Formula & Space group & System & Theory & Remark & Result \\
\hline
the gas-phase oxidative addition Ir(hfac)(CO)2 + N2H4 → Ir(hfac)(NH2)2(CO)2 & - & hfac: hexafluoroacetylacetonate & ωB97X-D3(BJ) & - & ΔSr(T = 298 K, P = 1 bar) -160.0 J/(mol K); ΣZPE(products) − ΣZPE(reactants) -2.7 kJ/mol \\
bixbyite In2O3 & Ia-3 & Ti on In's site next to a vacancy of O, on the In site with 6 O neighbours at a mean 2.19 Å, net spin 1 μB at charge +2 and 0 μB at charge +1, in a metastable form at charge +1 & HISS & a lower state was found; one charge is never the lowest (negative U); the pair isn't bound at some charges; the host also self-traps holes; such values missed their lab check & emission FWHM at 0 K for hole capture in charge state +1 0.42 eV \\
amorphous gallium zinc oxide with an atomic Ga:Zn ratio of 1:2 & - & Zn atom (bonded to 4 O; 3.95 Å from the defect) at interstitial H (charge -1; as H on metal; nearest metals Zn at 1.7 Å, Zn at 1.8 Å, Zn at 2.7 Å, Zn at 3.0 Å and Zn at 3.3 Å) & r2SCAN & such values missed their lab check; a learned potential made the glass; usually not the lowest form at this charge; includes a lasting rearrangement of the glass & electric quadrupole interaction constant C_Q(⁶⁷Zn) -37.2 MHz; asymmetry parameter of the nuclear quadrupole interaction 0.79 \\
H interstitial in amorphous In-Sn-Zn-O (In:Sn:Zn = 1:1:1) & - & 150-atom supercell, sample 6 & r2SCAN + transition-state theory & a learned potential made the glass; the activation energy is too high, to judge by measurements on In-Ga-Zn oxides & Arrhenius activation energy of the defect diffusivity (q = +1, 100–400 °C) 1.25 eV; log10 of the diffusion prefactor in cm²/s (charge +1, 100 to 400 °C) -1.5 \\
HO2⁻ (O-O intact) cleavage of the Ta-N bond of TaO(OH)2-NHTaO(OH)2 in aqueous solution, a cluster model of the oxidised surface of Ta nitride & - & with 3 extra explicit water molecules and 1 M etchant, route where the new group first attaches to the metal & ωB97M-V/C-PCM//B3LYP-D4 & this method missed its lab check; includes the metal's uptake of water; the metal may hold too few waters; forms with a further bridge, which can be much lower, were left out & TS4 Gibbs energy ΔG referenced to the separate reactants at 25 °C (Ta–N bond rupture) -197.2 kJ/mol; ΔG(separated reactants → product complex) at 25 °C -254.6 kJ/mol \\
Ir(111) (clean surface) & - & O atom (bonded to C; O-C 1.14 Å; one of 2 alike) of intact adsorbed dicobalt hexacarbonyl tert-butylacetylene, adsorption density 0.63 nm⁻² & r2SCAN on r2SCAN+rVV10 geometries & partly dissociated, with a bond stretched by over 18%; at best metastable, as a reacted form is lower & Q_Bader of O (ground state) -1.12 e; spread of the O 1s initial-state shifts across like atoms (highest minus lowest) 0.07 eV \\
IrSi & Pnma & I trapped at a vacancy of Si, I next to 6 Ir and 4 Si, including the vacancy's formation, I taken from I2 gas, removed Si referred to the pure element & r2SCAN & not checked against measurements & dissolution energy neglecting zero-point vibrations 4.11 eV; dissolution energy including zero-point vibrational energy 4.14 eV \\
low-density amorphous structure of InGaZnO4 at 5.24 grams per cubic centimetre & - & Zn atom (neighbours O at 1.90, 1.97 and 1.98 Å; H at 1.72 Å; nearest metal Ga at 3.01 Å; 1.72 Å from the defect) at an O vacancy holding two H (charge 0; as two H on metals; the missing O was bonded to 1 In, 1 Ga and 1 Zn; nearest metals Ga at 1.7 Å, Zn at 2.0 Å, In at 2.6 Å, Zn at 3.0 Å and In at 3.6 Å) & LAK on r2SCAN geometries & such values missed their lab check; a learned potential made the glass; includes a lasting rearrangement of the glass & electric quadrupole interaction constant C_Q(⁶⁷Zn) -15.4 MHz; asymmetry parameter of the nuclear quadrupole interaction 0.42 \\
a-SiO2/a-InGaZnO4 stack (model 2) & - & added F atom (bonded to 1 Sn at 2.10 Å, 1 Ga at 2.12 Å and 1 Zn at 2.18 Å; 5.9 Å into the amorphous InGaZnO4 from the interface) at Sn on Ga's site with added F (charge 0; 5.0 Å into the amorphous InGaZnO4 from the interface) in a stack & PBEsol ΔSCF on HSE06 geometries & atoms' shifts narrowly missed their lab check; one small model of the interface & F 1s core-level binding energy referenced to the a-InGaZnO4 VBM (calibrated against one experimental line) 683.13 eV \\
Si(100)-(2×1), with one H on each dimer atom & - & reaction Si-H* + VOCl3 → Si-VOCl2* + HCl (ligand exchange on a hydrogen-ended surface), 1.18 nm² cell & HSE06-D3(BJ)//r2SCAN+rVV10 with a ωB97M-V cluster correction & not checked against measurements & activation barrier from the adsorbed state 1.42 eV; ΔE‡ measured from the infinitely separated reactants 0.93 eV; Eb,rev referenced to the adsorbed products 0.35 eV \\
one F atom on free-standing monolayer h-BN with a four-atom hole (one N and its three neighbours) & - & at the transition state for permeation & RPBE-D3(0) on r2SCAN+rVV10 geometries & bonds of the sheet break open & total magnetic moment 1 μB \\
CH3CH2OH* → CH3CH2O* + H* on Ru(0001) precovered with 4.9 C2H5/nm² & - & 1.02 nm² surface supercell & optB88-vdW//rev-vdW-DF2 & not checked against measurements; the layer has a lower arrangement that the search missed; the search may have missed a lower arrangement of the layer & energy change of the surface reaction, each species adsorbed on its own -0.54 eV \\
amorphous In-Zn oxide (In:Zn = 2:1) & - & O atom (neighbours In at 2.07 Å (which has 6 O), In at 2.14 Å (5 O), In at 2.23 Å (6 O), In at 2.33 Å (6 O)), defect-free, quenched sample 6, 1 eV broadening, energy scale calibrated to ZnO's measured peak & LAK with a full core hole on r2SCAN geometries & such values missed their lab check; a learned potential made the glass & O K-edge absorption onset at a cross section of 0.25 Mb 531.60 eV; centre of gravity of the oxygen K-edge X-ray absorption spectrum over 528–548 eV 538.39 eV; O K-edge XAS peak position (1st of 3 peaks) 533.4 eV; E_peak (O K-edge XAS, 2nd of 3 peaks) 538.9 eV; oxygen K-edge NEXAFS peak position (3rd peak out of 3) 546.3 eV \\
gas-phase ion-pair formation e⁻ + RuH(hfac)(CO)2 → Ru(hfac)(CO)2⁺ + H⁻ + e⁻ & - & hfac: hexafluoroacetylacetonato & r2SCAN-D4//ωB97X-D3(BJ) & not checked against measurements & 0 K thermochemical limit for the reaction 10.64 eV \\
atomic Cl adsorbed on the Al/Cu-terminated (001) surface of η2-CuAl (axis setting b < c < a) & - & 1.23 nm² surface supercell & optB88-vdW//rev-vdW-DF2 & not checked against measurements & average formation energy per adsorbate with respect to Cl2 gas, 0.8 adsorbates/nm² -2.73 eV; average formation energy per adsorbate with respect to Cl2 gas, 4.1 adsorbates/nm² -2.60 eV; average formation energy per adsorbate with respect to Cl2 gas, 5.7 adsorbates/nm² -2.46 eV \\
the reaction SiH2Cl2* → SiH2Cl* + Cl* on Si-terminated Mo3Si(110) precovered with 8.9 Cl per nm² & - & 1.35 nm² cell & r2SCAN+rVV10//rev-vdW-DF2 & the same calculation in rev-vdW-DF2 missed its lab check on clean surfaces' barriers; it may split as it lands; the layer rearranges into a higher form than its reference, and a lower one may exist; DFT didn't follow the whole path & ETS − EIS, with the adsorbed reactant as initial state 3.22 eV \\
protolytic elimination of HCl from SnCl4 + H2O2 to form Sn(OOH)Cl3 in the gas phase & - & - & r2SCAN-D4//ωB97X-D3(BJ) & - & ΔH_rxn at 298 K 50.2 kJ/mol \\
zincite (zinc oxide) & - & lithium–aluminum complex (Li_Zn–Al_Zn), lowest-energy structure taken separately for each charge & DD-r2SCAN & not checked against measurements & lowest principal elastic dipole moment at charge 0 (positive sign: defect expands the lattice) -6.9 eV; median of the three elastic dipole tensor eigenvalues for the defect with charge 0 (positive when the crystal tends to expand) -6.5 eV; highest principal component of the elastic dipole tensor, P_max (charge state 0, positive for expansion of the host) -6.2 eV \\
wurtzite gallium nitride & - & nitrogen–scandium complex (N_i–Sc_Ga), charge state -1, C1 symmetry & r2SCAN & the structure may be metastable in r2SCAN & length of the defect's N-N bond 1.451 Å; total spin magnetic moment 0 μB \\
the aqueous cleavage of the Si-Ge bond of SiH(GeH3)2-GeH3 (a cluster model of SiGe) by F⁻ with NH4⁺ & - & 3 further explicit waters, etchant at 1 mol/L, its parts already together, associative path & ωB97M-V/SMD//B3LYP-D4 & this method missed its lab check & Gibbs free energy of association of the separated reactants into the reactant complex at 25 °C 30.4 kJ/mol; Gibbs free energy of the first intermediate (adduct) relative to the separated reactants at 25 °C 55.9 kJ/mol; relative Gibbs energy ΔG of INT2 (bond cleaved, incoming group bound to the central atom, 25 °C, separated reactants as zero) 78.6 kJ/mol; free energy of the third transition state (Si–O bond forming, hydrogen transfer) with respect to the isolated reactants at 25 °C 93.2 kJ/mol; ΔG(separated reactants → product complex) at 25 °C -4.8 kJ/mol \\
MgZn7Se8 & F-43m, #216 & palladium replacing zinc (Pd_Zn), ordered alloy, Wyckoff position 4b, coordinated by 4 Se at an average distance of 2.47 Å & r2SCAN & this charge state isn't settled & net atomic charge of Pd from Bader analysis, defect charge state +1 0.36 e \\
reaction WH2Cp2* + O* → WH2(Cp)* + cyclo[CH(O)CHCHCHCH]* on W(110) & - & - & harmonic transition-state theory on rev-vdW-DF2 & this method missed its lab check on barriers; the saddle is only one stage's, and another may be higher; a lower path, on which other bonds change too, may exist; DFT didn't follow the whole path & log10 kb (s⁻¹ per site, unit coverages) at 300 °C 3.4 \\
rhombohedral bismuth telluride & - & nitrogen interstitial (N_i) & HSE06 & - & N–Te nearest-neighbour bond length for charge 0 1.98 Å; N–Te nearest-neighbour bond length for charge -1 2.06 Å \\
amorphous multicomponent oxide with In, Ga and Zn cations in a mole ratio of 5:1:6 & - & Zn atom (neighbours O at 1.90, 1.98 and 2.01 Å; nearest metal Zn at 2.72 Å; 1.9 Å from the defect) with the most spin in its sphere at an O vacancy with one H 4.0 Å away (charge 0; as H on metal; the missing O was bonded to 4 Zn; the metals nearest to the vacant site are Zn at 1.7 Å, Zn at 1.9 Å, Zn at 2.0 Å, In at 2.5 Å and Zn at 3.2 Å) & r2SCAN & a learned potential made the glass; it may ionize in a larger cell; this form is never the stable one in HSE06 & Ns↑ − Ns↓ in the atom's PAW sphere 0.054 electrons; p spin population ρp inside the atom's PAW sphere 0.051 electrons; d-orbital spin population in the atom's PAW sphere 0.002 electrons \\
Ru/Si-terminated CsCl-type RuSi(110) precovered with 14.4 Si per nm², with NH adsorbed & - & 0.97 nm² surface supercell & rev-vdW-DF2 & - & shortest interfacial N–Si bond, adsorbate N to surface Si 1.75 Å; intra-adsorbate N–H bond length 1.02 Å \\
SiO2/Si(001) stack (structure 2) & - & O atom (bonded to 2 Si at 1.60 to 1.63 Å with an angle of 137°; 2.6 Å from the defect's centre; 1.5 Å into the amorphous SiO2 from the interface) at interstitial H (charge +1; 0.3 Å into the Si from the interface) in a stack & PBEsol ΔSCF on HSE06 geometries & atoms' shifts narrowly missed their lab check; one small model of the interface & O 1s core-electron binding energy shift (ΔCEBE), zeroed at the interior average of the amorphous SiO2 film without the defect 0.00 eV; O 1s ΔBE (initial-state part, ref. mean BE inside a-SiO2 without the defect) 0.97 eV; ΔBE(O 1s), final-state component, w.r.t. avg. BE inside defect-free a-SiO2 -0.97 eV \\
gaseous AlBr & - & name: aluminium monobromide & binary-encounter-Bethe (BEB) theory on G0W0 levels//ωB97X-D3(BJ) & not checked against measurements & 10 eV total electron ionisation (EI) cross-section 0.227 Å²; 12 eV total electron ionisation (EI) cross-section 1.09 Å²; 15 eV total electron ionisation (EI) cross-section 2.78 Å²; 20 eV total electron ionisation (EI) cross-section 4.99 Å²; 30 eV total electron ionisation (EI) cross-section 7.24 Å²; 50 eV total electron ionisation (EI) cross-section 8.30 Å² \\
amorphous SiO2 with 1.4 free OH groups per nm² & - & one impact of a neutral 25 eV Ne atom, incident along the normal, aimed at a point 0.1 Å from the highest Si atom, on a line that passes 1.28 Å from O at the top and 1.96 Å from H 0.1 Å above the top, slab at 0 K, depths below the host's highest atom, negative above it & r2SCAN molecular dynamics & the total energy wasn't well conserved; one trajectory, not a mean; a learned potential made the glass & kinetic energy carried by the projectile 30.1 fs into the trajectory 6.39 eV; kinetic energy carried by the projectile 37.6 fs into the trajectory 7.57 eV; kinetic energy carried by the projectile 45.1 fs into the trajectory 7.80 eV \\
(10-10)-oriented AlN with one Al–NH2 bond per surface Al and one N–H bond per surface N & - & etch step *Al + *NH2 + HF(g) + NH3(g) → *Al-F + NH3(g) + NH3(g) (HF turning NH2 into NH3, with NH3 as the proton's relay), 0.93 nm² supercell & r2SCAN+rVV10 & not checked against measurements; a barrierless path may exist; a higher saddle may lie on the way; the saddle covers only a later part of the step; the saddle covers only part of the step & reverse activation barrier with respect to the adsorbed final state 0.42 eV \\
amorphous gallium zinc oxide with an atomic Ga:Zn ratio of 1:1 & - & O atom (bonded to 2 Ga and 1 Zn; 4.00 Å from the defect) at interstitial H (charge +1; as a hydroxyl; nearest metals Ga at 2.4 Å, Zn at 2.7 Å, Ga at 2.8 Å, Zn at 2.8 Å and Ga at 3.4 Å) & LAK on r2SCAN geometries & such values missed their lab check; a learned potential made the glass & electric quadrupole coupling constant C_Q of the O-17 nucleus 5.17 MHz \\
hydroxyl-terminated hexagonal La2O3(0001) with a surface OH density of 10.0 nm⁻² & - & band of the bend of OH bonded to three La (the highest in wavenumber of 3 such; one mode per cell) at the reacting site before the step O-HfCl3* + H2O → O-HfCl2(OH)* + HCl (earlier: HfCl4 binds at O-H and loses Cl as HCl), 1.2 nm² supercell & r2SCAN+rVV10 & such values missed their lab check in r2SCAN+rVV10; one of several forms of this termination & harmonic frequency ω 669 cm-1; harmonic wavenumber after deuteration (H → D) 491 cm-1 \\
abstraction reaction RhH(PF3)4 + H → Rh(PF3)4 + H2 in the gas phase & - & - & transition-state theory with Eckart tunneling on r2SCAN-D4//ωB97X-D3(BJ) & not checked against measurements & log10 of the bimolecular rate constant in cm³/(molecule·s) at 100 °C (high-pressure limit) -9.0; log10 of the bimolecular rate constant in cm³/(molecule·s) at 200 °C (high-pressure limit) -9.2; log10 of the bimolecular rate constant in cm³/(molecule·s) at 300 °C (high-pressure limit) -9.4; log10 of the bimolecular rate constant in cm³/(molecule·s) at 400 °C (high-pressure limit) -9.5 \\